Computed values

[vdW-DF3-opt1] RhZr₆Sb₂ (space group P31m), Pb-for-Sb substitution, 1/6 substitution (remark: doubtful: it includes the strain energy of another functional's geometry): substitution energy = 1.36 eV